{"formula": "Fe4Y4B3C", "sg": "I4mm", "xc": "LDA", "remark": "doubtful: it includes the strain energy of another functional's geometry", "energy of mixing from YFeB and YFeC in the P4/nmm structure [meV/atom]": 12.82}